We ran HISS on an undercoordinated Si atom with one dangling bond and one bond each to Ge, O and Si in the vicinity of the interface of SiO$_2$ with strained Si$_{0.5}$Ge$_{0.5}$(001) lattice-matched to Si (0.7 Å into the Si0.5Ge0.5 from interface 2, total charge 0, reaction: Si-H + H′2 → Si-H′ + HH′) (remark: one path at one site in one model; the reactants have a lower arrangement; the products have a lower arrangement; the same calculation in HSE06 missed its lab check) and found that its energy change of the reaction (products minus reactants) is 0.18 eV.